DFT results

Calculations on the reaction of adsorbed MoH with adsorbed H to give adsorbed Mo and adsorbed H2 on the Si-terminated (112) surface of tetragonal MoSi2 with harmonic transition-state theory on optB88-vdW//rev-vdW-DF2 (remark: the same calculation in rev-vdW-DF2 missed its lab check on barriers; probably too high; only an estimate, as no saddle converged) yield a log10 of the forward rate constant in site⁻¹ s⁻¹ at 200 °C and unit coverages of 6.2, a log10 of the forward rate constant in site⁻¹ s⁻¹ at 300 °C and unit coverages of 7.9, a log10 of the forward rate constant in site⁻¹ s⁻¹ at 400 °C and unit coverages of 9.2 and a log10 of the reverse rate coefficient in s⁻¹ per surface site at 300 °C, for unit coverages of the reacting species of 12.0.

With r2SCAN+rVV10, we obtain for t-phase Hf0.5Zr0.5O2 (P42/nmc) with 12.5% Ga (cation-site basis) and 3.12% compensating O vacancies (O-site basis) (epitaxially strained to the (001) plane of the polar phase at 0% biaxial strain, in its own lowest-energy orientation, single Hf14Zr14Ga4O62 SQS) (remark: not checked against measurements; the tetragonal cell is distorted, and is tetragonal only on average) a ⟨ε∞⟩ of 4.75.

With scalar-relativistic LDA, we obtain for an isolated system of one neutral neon atom and one neutral sodium atom (pair energy minus the sum of the isolated-atom energies, lowest state found) (remark: not checked against measurements) an interaction energy at a separation of 0.35 Å of 782.6 eV, an interaction energy at a separation of 0.4 Å of 550.1 eV, an interaction energy at a separation of 0.45 Å of 396.3 eV, an interaction energy at a separation of 0.5 Å of 292.6 eV, an interaction energy at a separation of 0.6 Å of 172.6 eV and an interaction energy at a separation of 0.7 Å of 113.8 eV.

Calculations on the reaction 3 Al(CH3)3(g) + 1/2 [ScCl3]2(g) → Al3Sc(s) + 3 C2H6(g) + 3 CH3Cl(g) with optB88-vdW//rev-vdW-DF2 (remark: this method missed its lab check, putting depositions too far uphill) yield an electronic energy of reaction of 2.75 eV, a reaction free energy at 200 °C with each gas at 1 bar of 2.60 eV, a reaction free energy at 300 °C with each gas at 1 bar of 2.52 eV and a reaction free energy at 400 °C with each gas at 1 bar of 2.45 eV.

Calculations on the gas-phase ligand exchange Al(CH3CH(CH3)O)(CH3)2 + BH3 → AlH(CH3CH(CH3)O)(CH3) + BH2CH3 with ωB97X-D3(BJ) yield an entropy change of the reaction at 298 K and 1 bar of 6.0 J/(mol K) and a ΔZPE of reaction of 2.1 kJ mol⁻¹.

With PBE0-D3(BJ), we obtain for the gas-phase reaction AlH3(C2H4) → AlH3 + C2H4 a r(Al-C), leaving ligand, reactant geometry of 2.501 Å, a sum of Wiberg-Mayer bond orders to the leaving ligand of 0.36, a net charge on the dissociating ligand in the undissociated reactant from Bader analysis of -0.01 e and an electronic dissociation energy to unrelaxed fragments of 68 kJ mol⁻¹.

Calculations on the reaction Si-H + H2O → Si-OH + H2 of one molecule with one Si-H bond in hydrogenated amorphous silicon carbonitride (SiCN:H) with 39% H (modelled as Si36N22C28H54) (at one 1.48 Å bond picked for a low product, with the attacked Si bonded to 2 H, 1 N and 1 C, and the leaving H to 1 Si, at the transition state) with r2SCAN+rVV10 (remark: the glass is a bond-switching model) yield a partial charge of the attacked silicon from Bader analysis of 2.89 e, a q_Bader(leaving H) of -0.56 e, a q_Bader(O of the molecule) of -1.32 e and a Bader charge on the transferred H atom of 0.49 e.

Calculations on the N vacancy (V_N) in hexagonal GaN (q = +2, S = 1/2, approximately C_3v symmetry) with HSE06 (remark: this charge is never the stable one) yield a net spin magnetization summed over all Ga sites of 0.66 electrons and a net spin magnetization summed over all N sites of 0.34 electrons.

Calculations on Si on Al's site in wurtzite AlN (P63mc) with HSE06 (remark: this method missed its lab check) yield a max. stable charge state q of 1 e and a lowest stable charge state q of 0.00 e.

Calculations on Fe on Si's site in 4H-SiC (P63mc) (on the 2b site with 4 C neighbours at a mean 1.89 Å) with G0W0 from r2SCAN + r2SCAN relaxation energies (remark: less sure for a partly filled d or f shell; the host's gap may be too narrow; not converged with the cell's size; not checked against measurements) yield a (+1/0) donor level above the valence band of 0.89 eV.

Calculations on the reaction HfCl4 → HfCl3* + Cl* at a full inhibitor layer of butylamine (bound by BuNH2 → C4H10N* + ½ H2; 6.1 per nm²), less one molecule per cell, on clean W(110) surface (surface cell area 1.48 nm², p = 10 Pa) with transition-state theory on optB88-vdW//r2SCAN+rVV10 (remark: not checked against measurements; from a constrained structure, not a true saddle; the inhibitors move aside, over an unknown barrier; the product can fall back, so it assumes a further step that takes 1 s; the top may be a constrained point on the way into the layer; with estimated vibrations) yield a log10 of the net turnover frequency in s⁻¹ at 150 °C, neglecting competing reactions of -21.2, a log10 of the net turnover frequency in s⁻¹ at 250 °C, neglecting competing reactions of -19.6 and a log10 of the net turnover frequency in s⁻¹ at 350 °C, neglecting competing reactions of -18.7.

With PBEsol, we obtain for cubic Al1 Ru1 (Pm-3m, #221) (fully relaxed (110)[001] shear deformation) (remark: the same calculation in r2SCAN missed its lab check; in r2SCAN an instability sets in before the peak) an ideal shear strength (ISS) taken as the first peak in true stress of 18.6 GPa.

With r2SCAN + spin-orbit coupling + a Boltzmann size-effect model, we obtain for L12 VIr3 (orientation-averaged, single crystal, diffuse surface scattering (p = 0)) (remark: not checked against measurements; its bulk resistivity comes from a calculation that missed its lab check) a resistivity at 295 K for a film thickness of 5 nm of 23.3 μΩ cm, a resistivity at 295 K for a film thickness of 10 nm of 18.1 μΩ cm, a resistivity at 295 K for a film thickness of 20 nm of 15.2 μΩ cm and a resistivity at 295 K for a film thickness of 50 nm of 13.5 μΩ cm.

With r2SCAN+rVV10 on rescaled rev-vdW-DF2 geometries, we obtain for Pt in place of one Ti atom 1.8 Å below the Si-terminated C54-TiSi2(111) surface (axes a < b < c) (remark: the same calculation in rev-vdW-DF2 missed its lab check on pure metals; the clean surface is partly reconstructed) an energy to replace one titanium atom with platinum using the elemental solids as reservoirs of 1.20 eV and a ΔE_seg (this site minus the equivalent site at 4.7 Å depth) of -0.36 eV.

With CCSD(T)//ωB97X-D3(BJ), we obtain for the gas-phase dissociative ionization e⁻ + GeH3(OMe) → GeH2(OMe) + H⁺ + 2 e⁻ (remark: not checked against measurements) a thermochemical onset at 0 K of 17.16 eV.

With r2SCAN-D4//PBE0-D3(BJ), we obtain for the gas-phase reaction Ir(acac)3 + HF → IrF(acac)2 + Hacac (acac: acetylacetonato) (remark: not checked against measurements) a 298 K reaction enthalpy of 171.8 kJ mol⁻¹.

With r2SCAN+rVV10, we obtain for tetragonal (P42/nmc) ZrO2 with uncompensated vacancies on 6.25% of the O sites (stress-free, Zr32O60 cell) (remark: not checked against measurements) a ⟨ε∞⟩ of 6.27.

With r2SCAN, we obtain for the Mg interstitial (Mg_i) in diamond (C) a Q_Bader(Mg), q = +2 of 1.64 e, a Q_Bader(Mg), q = +1 of 1.64 e and a Q_Bader(Mg), q = 0 of 1.64 e.

With r2SCAN on HSE06 geometries, we obtain for the Fe interstitial (Fe_i) in diamond cubic Si (Fd-3m, #227) (charge 0, spin 1, about Td symmetry, nucleus: Si with 4 Si at 2.36 Å, 6.09 Å from the atom with the most spin, mean of 24 alike) a N↑ − N↓ in the atom's Voronoi cell of -0.002 electrons.

With HSE06 (partly with r2SCAN force constants) + T-matrix and Boltzmann transport, we obtain for a Ti-on-Zn substitution (Ti_Zn) in wurtzite ZnO (P6_3mc, #186) (defect charge +2, concentration 1e20 cm⁻³, carrier-phonon scattering not included) (remark: the same calculation in r2SCAN missed its lab check on dopants that give free carriers) an average mass-only phonon-defect scattering rate at 1.5 THz of 0.058 ns⁻¹, an average mass-only phonon-defect scattering rate at 2 THz of 0.19 ns⁻¹, an average mass-only phonon-defect scattering rate at 3 THz of 2.1 ns⁻¹ and an average mass-only phonon-defect scattering rate at 4 THz of 5.8 ns⁻¹.

With rev-vdW-DF2, we obtain for the reaction C2* → 2 C* on Si-terminated ZrSi2(021) (axes c < a < b) (remark: a much lower path may exist) a transition-state C–C bond length for the bond being broken of 2.05 Å, a ν_imag of the transition state (magnitude, slab frozen) of 511 1/cm, a q_ads(TS), net Bader charge of -3.39 e and a ZPE correction to the forward barrier of -0.07 eV.

With RPBE//rev-vdW-DF2, we obtain for the dissociation of adsorbed AlH into adsorbed Al and H on the Al-terminated Al3Ta(110) surface a reaction barrier measured from the adsorbed reactant of 0.03 eV.

Calculations on the reaction Si-O + H2O → Si-OH + H-O of one molecule with one Si-O bond in amorphous SiOCN with 11 at.% H (Si40O40N18C10H14 model) (activated complex for one scissile bond of 1.68 Å, chosen for a low-energy TS, Si under attack linked to 2 O and 2 C, leaving-group O linked to 2 Si at 133° to that bond) with r2SCAN+rVV10 (remark: the glass is a bond-switching model; the attacked bond doesn't fully break) yield an imaginary-mode wavenumber with the rest of the host held rigid of 626 1/cm, a d(Si–O) between the attacked and leaving atoms of 1.91 Å, a r(Si_attacked–O_molecule) of 1.82 Å, a distance of the transferred hydrogen atom from the molecule's oxygen atom of 1.32 Å and a distance between the leaving O and the transferred H of 1.11 Å.

With LAK on r2SCAN geometries, we obtain for an O atom (bonded to 1 In and 3 Zn; 3.50 Å from the defect) at interstitial H (charge +1; as a hydroxyl; nearest metals Zn at 2.4 Å, In at 2.8 Å, Zn at 2.8 Å, Zn at 2.8 Å and In at 2.9 Å) in a-InZnO (In:Zn = 1:5) (remark: such values missed their lab check; a learned potential made the glass; includes a lasting rearrangement of the glass) a ¹⁷O quadrupolar coupling constant C_Q of 4.71 MHz.

With r2SCAN with a full core hole, we obtain for an O atom (neighbours In at 2.06 Å (which has 6 O), In at 2.08 Å (6 O), In at 2.11 Å (6 O)) in amorphous indium gallium zinc oxide with an atomic ratio of In:Ga:Zn = 4:1:1 (quenched sample no. 3, free of defects, convolved with a 1 eV broadening function, energies calibrated on the observed peak of ZnO) (remark: not checked against measurements; a learned potential made the glass) an O K-edge absorption cross section at the 1st of 2 peaks of 0.73 Mb and an O K-edge absorption cross section at the 2nd of 2 peaks of 0.89 Mb.

With r2SCAN+rVV10, we obtain for calcium- and hafnium-codoped wurtzite AlN, with 8.33% and 8.33% of cation sites occupied, respectively ((0001) thin film under -1% biaxial strain, one quasirandom Al40Ca4Hf4N48 supercell) a V/N_cation of 22.13 Å3, a c/a ratio of 1.603, an average internal parameter u of 0.3830 and an average in-plane normal stress, (σ1 + σ2)/2, tension positive of -3.9 GPa.

Calculations on polar orthorhombic (Pca2_1) HfO2, Ce on 6.25% of cation sites, dopants filling adjacent cation planes in turn, planes normal to the polar phase's c axis (Hf30Ce2O64 supercell, cell shape and volume relaxed to zero stress) with r2SCAN yield an a of 5.269 Å, a unit-cell edge b of 5.060 Å and a unit-cell edge c of 5.087 Å.

With RPBE//rev-vdW-DF2, we obtain for decomposition of chemisorbed HI into hydrogen and iodine adatoms on Mo(110) pre-covered with 6.2 iodine atoms per nm² (supercell area of 1.12 nm²) (remark: the clean surface's value is doubtful) a difference in gas-referenced transition-state energy between the covered and clean surfaces (covered − clean) of 1.03 eV.

With PBE0-D3(BJ), we obtain for gaseous GaMe2(nBu) a shortest Ga-C bond length (center to ligand) of 1.967 Å, an upper end of the range of central Ga to ligand C distances of 1.974 Å, an intrinsic atomic orbital charge on the central Ga of 0.89 e and a q(Ga) of the central atom from Bader analysis of 1.31 e.

With HSE06 on r2SCAN geometries, we obtain for an O atom (bonded to 2 In and 2 Zn; to 2 In and 1 Zn without the defect; 3.68 Å from the defect) at interstitial H (charge -1; as a hydroxyl; nearest metals Ga at 2.3 Å, Zn at 2.4 Å, Zn at 2.7 Å, Ga at 2.8 Å and In at 2.9 Å) in amorphous InGaZnO4 of low density (5.53 g/cm³) (remark: such values missed their lab check; a learned potential made the glass; metals trap two of the electrons, and in HSE06 such forms are almost never as stable as charge +1) a ¹⁷O quadrupolar coupling constant C_Q of 1.89 MHz.

With CCSD(T)//ωB97X-D3(BJ), we obtain for the gas-phase dissociative electron attachment e⁻ + RuEt(CO)2 → Ru(CO)2 + C2H5⁻ (remark: not checked against measurements) a thermochemical onset at 0 K of 2.71 eV.

With LAK on r2SCAN geometries, we obtain for an O atom (neighbours Zn at 1.96 Å (which has 4 O), Zn at 1.98 Å (4 O), In at 2.25 Å (5 O), In at 2.29 Å (6 O); 2.46 Å from the defect) at interstitial H (charge -1; as H on metal; nearest metals Zn at 1.6 Å, In at 2.1 Å, Ga at 2.7 Å, Zn at 2.8 Å and In at 3.2 Å) in amorphous In-Ga-Zn oxide (In:Ga:Zn = 2:1:1) (remark: such values missed their lab check; a learned potential made the glass; usually not the lowest form at this charge) a ¹⁷O quadrupolar coupling constant C_Q of 4.48 MHz and an EFG asymmetry parameter η of 0.80.